Crystal, Symmetry, Case, Method, Remark, E_f [eV]
Lu2Te3, Fddd, "neutral Lu vacancy (site 2 of 2), 40-atom cell, Te-rich", DFT (PBEsol), doubtful, 1.83
demicheleite-(I) (BiSI), Pnma, "neutral S interstitial, 24-atom cell, from the pure elements", MACE-MPA-0+D3(BJ) (machine-learned potential), -, 1.03